Calculated properties

With DFT (r2SCAN), we obtain for Heusler ScAu₂Al an energy of formation of -0.73 eV per atom.

Calculations on Ba23YBiTh7S56 (Cm) with r2SCAN+rVV10 yield an energy of formation of -1.98 eV per atom.

With DFT (r2SCAN), we obtain for AlRhF6 (P21/c) an energy of formation of -2.82 eV per atom.

Calculations on HfPo₂ (P6₃mc) with r2SCAN+D4 yield an energy of formation of -0.65 eV per atom.

Calculations on the tantalum molybdenum carbide Ta₂Mo₄C₅ (P2/m) with DFT (r2SCAN) yield an energy of formation of -0.25 eV per atom.

Calculations on Ba₂Sr₂CuAsS₃ (P6₃/mmc) with DFT (r2SCAN) yield an energy of formation of -1.92 eV per atom.

With DFT (r2SCAN), we obtain for Ti₃Ta₁₈Nb₃Hg₅Cd (Cm) an energy of formation of 0.02 eV per atom.

Calculations on intermetallic TaCd₆Al₂ (I4/mmm) with DFT (r2SCAN) yield an energy of formation of 0.03 eV per atom.

Calculations on the molybdenum phosphide MoP₂ (Cmc2₁) with DFT (r2SCAN) yield an energy of formation of -0.56 eV per atom.

Calculations on Tl₂Si₄O₉ (P6₃/m) with r2SCAN+rVV10 yield an energy of formation of -2.61 eV per atom.

Calculations on the calcium niobium carbide Ca₆Nb₁₀C₁₅ (Im3̄m) with DFT (r2SCAN) yield an energy of formation of -0.25 eV per atom.

With DFT (r2SCAN), we obtain for GdAuO3 (Pbcm) an energy of formation of -2.04 eV per atom.

With DFT (r2SCAN), we obtain for Ti₂VBC₂ (Cmcm) an energy of formation of -0.92 eV per atom.

Calculations on intermetallic KIr₈Ga₆Bi₂ (P4/mmm) with DFT (r2SCAN) yield an energy of formation of -0.35 eV per atom.

With hybrid DFT (HSE06), we obtain for the sodium tantalum molybdenum oxide NaTaMoO₆ (C2/c) an energy of formation of -2.38 eV per atom.

Calculations on RbAg6Cl12 (R-3) with r2SCAN+rVV10 yield an energy of formation of -0.78 eV per atom.